{"compound": "Bi1 Ca1 Cu1 Se3", "space_group": "P21/m", "method": "r²SCAN shifted to the HSE06 gap with spin–orbit coupling", "refractive index n for 589 nm light polarised nearly normal to the b–c plane": 3.81, "RI at 589 nm (along b)": 3.83, "refractive index n for 589 nm light polarised at 5° to the c axis": 4.18}
{"compound": "B4 Rh8 Zn5", "space_group": "Cmmm", "method": "r²SCAN", "optical absorption per unit volume of a small spherical particle in water between 400 and 700 nm [μm²/μm³]": 17, "optical absorption per unit volume of a small spherical particle in water between 700 and 1350 nm [μm²/μm³]": 6.2}
{"compound": "Mg6MnVO8", "space_group": "P4/mmm", "method": "r²SCAN+U", "V quadrupolar coupling magnitude [MHz]": 0.616, "highest ν_NQR(V) [MHz]": 0.119}
{"compound": "Ba4 Ca1 La3 Te8", "space_group": "R-3m", "method": "r²SCAN+rVV10", "real part of the relative permittivity at 633 nm": 3.5, "absorptive part ε_2 of the complex permittivity for 633 nm light": 0.96}
{"compound": "Cu2 Gd1 La1 O2 S2", "space_group": "P4mm", "method": "r²SCAN shifted to the HSE06 gap", "long-wavelength refractive index": 2.52, "high-frequency relative permittivity": 6.35, "RI at 589 nm": 2.68, "optical birefringence (λ → ∞)": 0.109, "Δn(589 nm)": 0.153, "ν_d": 11}
{"compound": "LaPd4Cu", "space_group": "P-6m2", "method": "r²SCAN", "heat of formation [eV atom⁻¹]": -0.56}
{"compound": "TaNb14Au", "space_group": "P4/mmm", "method": "r²SCAN", "optical absorption per unit volume of a small spherical particle in water between 400 and 700 nm [μm²/μm³]": 13, "optical absorption per unit volume of a small spherical particle in water between 700 and 1350 nm [μm²/μm³]": 3.2}
{"compound": "C2 Cu1 Na1 O6", "space_group": "R-3", "method": "r²SCAN", "T_C [K]": 98, "mean-field transition temperature T_MF [K]": 190, "T_CW [K]": 190, "magnon energy bandwidth [meV]": 73, "spin stiffness D [meV Å²]": 52, "A_exch [pJ/m]": 0.41}
{"compound": "Al8 Bi3 Sr14", "space_group": "R-3", "method": "r²SCAN", "heat of formation [eV atom⁻¹]": -0.53}
{"compound": "C8H6ClN3O", "space_group": "P-1", "method": "r²SCAN+rVV10", "electric field gradient V_zz at O [×10²¹ V/m²]": 11.9, "oxygen electric field gradient (EFG) asymmetry parameter": 0.97, "O quadrupolar coupling magnitude [MHz]": 7.39, "highest ν_NQR(O) [MHz]": 1.96, "electric field gradient V_zz at Cl [×10²¹ V/m²]": 34.3, "chlorine electric field gradient (EFG) asymmetry parameter": 0.10}
{"compound": "C15H12N4O4", "space_group": "P-1", "method": "r²SCAN+rVV10", "closest H–N contact distance [Å]": 1.02, "closest C–H contact distance [Å]": 1.08, "closest C–O contact distance [Å]": 1.22, "closest C–N contact distance [Å]": 1.33, "minimum C–C interatomic distance [Å]": 1.35}
{"compound": "La6 Ru1 Te5", "space_group": "C2/m", "method": "r²SCAN+rVV10", "modulus of the Ru atomic spin moment with SO coupling [Bohr magnetons]": 0.21}